First-principles data

When C4H6Cl10Si4 [P-1] is calculated with rVV10, the m_e* is 0.82 mₑ. When MgCdHg2Se4 [R3m] is calculated with DFT (r2SCAN) (remark: doubtful: the gap is so narrow that the bands may be inverted), the m_e* is 0.03 mₑ. We ran DFT (r2SCAN) on a two-dimensional crystal of Sb4SSeTe4 (uniaxial ε = +2% along the shortest lattice translation) and found that its m_e* is 0.13 mₑ. We ran DFT-LDA on SiSSe [P21/c] and found that its m_e* is 0.70 mₑ. We ran DFT (PBEsol) on SrAg2Te2 [P-3m1] and found that its m_e* is 0.09 mₑ. We ran SG4 on C16H4Cl4N4 [P-1] (at 2 GPa) and found that its m_e* is 2.16 mₑ. We ran rev-vdW-DF2 on HgTeSe2 [C2/m] (remark: doubtful) and found that its m_e* is 0.31 mₑ. We ran DFT (r2SCAN) on CoPO [P213] and found that its m_e* is 1.79 mₑ. We ran DFT (PBEsol) on AgAlS2 [Pna21] and found that its m_e* is 0.21 mₑ. When Bi4SSe3Te2 [R3m] is calculated with rev-vdW-DF2, the m_e* is 0.13 mₑ. When Ac2SeTeF2 [P-3m1] is calculated with DFT (r2SCAN), the m_e* is 0.35 mₑ. When Al4CO4 [Cmc21] is calculated with hybrid DFT (HSE06), the m_e* is 0.39 mₑ. When ordered Ga0.875Al0.125N [Cm] (at 8 gigapascals) is calculated with DFT (PBEsol), the m_e* is 0.21 mₑ. We ran r²SCAN+D3(BJ) on C6H12N2S4 [P-1] (at 4 gigapascals) and found that its m_e* is 0.41 mₑ. We ran LAK on Cu2CdSiSe2Te2 [C2] and found that its m_e* is 0.13 mₑ. When CdSiBr6 [R-3] is calculated with WC, the m_e* is 0.25 mₑ.